Simulation summary

Nb2NiAs [P21/m] by SG4 => N(E) within ~0.2 eV of E_F 0.628 states/eV per atom